First-principles data

crystal, space group, functional, V/N [Å³ per atom]
CuIn₃P₂S₂, P4̄m2, r2SCAN+D3(BJ)-ATM, 23.2